Crystal & Space group & Case & Functional & Remark & Result \\
\hline
Nb3VRh4In2 & Amm2, No. 38 & - & HISS & doubtful: the average over energy may be far from the value at the Fermi level itself, and can even change the other way & N(E) within ~0.4 eV of EF 0.385 states/eV per atom \\
Zr2MnIr2NiAl2 & P-4m2, No. 115 & neutral antisite Al on the Mn sublattice, 32-atom supercell & DFT (r2SCAN) & - & mean outward NN displacement Δr around the defect 0.078 Å; displacement d_max of the most displaced host atom 0.088 Å \\
CoO8Cl2 & - & Br-on-Cl substitution in a sheet, substituted fraction x = 1/6 & r²SCAN+rVV10 & - & valence band maximum below the vacuum level 7.66 eV \\
La3YLu4O12 & Pm, No. 6 & - & hybrid DFT (HSE06) & doubtful: it includes the strain energy of another functional's geometry & mixing energy relative to LaLuO3 and YLuO3 in the Pnma structure 5.896 meV per atom \\
NaAcPo2 & R-3m, No. 166 & - & PET-MAD-S 1.6 (machine-learned potential) & - & G_VRH 11.99 GPa; VRH Young's modulus 30.34 GPa; elastic stiffness c11 48.84 GPa; elastic stiffness c12 16.11 GPa; elastic stiffness c13 13.76 GPa; elastic stiffness c33 22.96 GPa \\
RuSn2 & I4/mcm, No. 140 & In-on-Sn substitution, substituted fraction x = 1/16 & DFT (r2SCAN) & - & lattice parameter along the a axis 6.379 Å; length of lattice vector c 5.778 Å; mean dopant–neighbour distance over the 15 closest atoms 3.230 Å; change in cell volume per atom 0.084 % \\
In5GaSe3S3 & P3m1, No. 156 & Pb-on-Ga substitution, substituted fraction x = 1/4 & HSE06+D3(BJ) & doubtful & calculated maximum bandgap in the neighbourhood of the Fermi energy 0.375 eV; total spin moment per cell 0.500 μ_B; maximum spin magnetic moment on a single atom 0.079 μ_B \\
MgSnIn4Se8 & R3m, No. 160 & neutral missing Se atom (next to 3 In and 1 Sn), 28-atom supercell & DFT (r2SCAN) & doubtful: the average over energy may be far from the value at the Fermi level itself, and can even change the other way & N(E) within ~0.4 eV of EF 0.089 states/eV per atom \\